First-principles data

NaCl-type GdS, V_Gd^{×} center, Gd-rich case, periodic cell with 32 atoms | DFT (PBEsol) (remark: not the ground state) | formation energy: 2.3 eV
spinel Sc2ZnS4, V_S^{×} center, 28 atoms per supercell, pure elements as reference | DFT (PBE) | formation energy: 3.4 eV
Si2CGe (space group R3m), F_i^{×} center, supercell size: 28 atoms | DFT-LDA | density of states within about 0.4 eV of the Fermi level: 0.183 states/eV per atom
W2SSeTe2 (space group P3m1), S_Te^{×} center (site 1 of 2), supercell size: 24 atoms | r2SCAN meta-GGA | calculated widest gap near the Fermi level: 0.454 eV | calculated gap between filled and empty levels: 0.454 eV
W3Mo2 (space group C2/m) | DFT (PBE) | density of states within about 0.2 eV of the Fermi level: 0.535 states/eV per atom
AgSe (space group F-43m), Cd_Ag center, 1 in every 16 substituted | r2SCAN+D3(BJ) | density of states within about 0.4 eV of the Fermi level: 0.766 states/eV per atom
Zr2Al (space group I4/mcm) | DFT-LDA (remark: doubtful: it includes the strain energy of another functional's geometry) | formation energy: -0.3 eV/atom
InGa5Te6 (space group Cm), sheet, 1 layer | r2SCAN+D3(BJ) | formation energy: -0.3 eV/atom
2H-SiC (space group P63mc), (11-20) surface, 7.7 Å film, hydrogen-capped | WC | electron affinity: 2.2 eV
corundum-type Rh2O3, (0001) facet, slab thickness = 18.7 Å | DFT (PBE) | ionization potential: 5.0 eV
Th2S3-type Ti2O3 (space group Pnma), (100) surface, 3.9 Å film | DFT (PBEsol) | mean distance to the nearest neighbour: 1.945 Å | distance between the film's outermost nuclei: 3.702 Å | shortest distance between two atoms: 1.860 Å
In2GaAlN4 (space group P3m1), V_Al^{×} center, supercell size: 32 atoms | DFT (PBE) | mean outward shift of the defect site's first shell of neighbours: 0.336 Å | largest shift of a host atom: 0.336 Å
Bi2Te3, sheet | DFT (PBE) | lattice constant a: 4.419 Å | height between the outermost atoms: 7.569 Å
TaSi3C4 (space group P3m1), N_C center (site 2 of 8), 12.5% N doping | rSCAN | density of states within about 0.4 eV of the Fermi level: 0.192 states/eV per atom
W2MoS5Se (space group Cm), isolated sheet, layer count 2 | DFT-LDA (remark: doubtful) | ionization potential: 5.7 eV
HfZr2Se6 (space group R-3), isolated sheet, 1-layer | PBE+D3(BJ) | ionization potential: 5.5 eV
MoFeGa (space group I4mm), (100) facet, slab thickness = 4.3 Å | DFT (PBEsol) (remark: doubtful) | mean distance to the nearest neighbour: 2.371 Å | distance between the film's outermost nuclei: 3.482 Å | shortest distance between two atoms: 2.171 Å
MgZnSe2 (space group P3m1), neutral Zn interstitial, 36-atom cell | HSE06 hybrid DFT | calculated widest gap near the Fermi level: 1.326 eV | calculated gap between filled and empty levels: 1.304 eV
α-LiGaO2 (space group R-3m), V_Li^{×} center, supercell size: 28 atoms | DFT (PBE) | net spin moment of the cell: 0.998 μB | largest spin moment on one atom: 0.067 μB
scheelite-type PbWO4 | WC (remark: doubtful: it includes the strain energy of another functional's geometry) | formation energy: -1.9 eV/atom [measured: formation enthalpy -1121 kJ/mol (298 K)]
B1 PbS, (001) facet, slab thickness = 9.0 Å | WC | electron affinity: 3.5 eV [measured: PbS (Fm-3m): electron affinity 4.6 eV (300 K)]
1T-PtSe2 (space group P-3m1), isolated sheet, layer count 4 | LDA (VWN) (remark: doubtful) | density of states within about 0.2 eV of the Fermi level: 0.205 states/eV per atom
Sr5Ca3 (space group I4/mmm) | DFT (PBE) | volume: 50 Å³/atom
Hf3Mo2WC3N3 (space group P31m) | MACE-MPA-0 (machine-learned potential) | formation energy: -0.6 eV/atom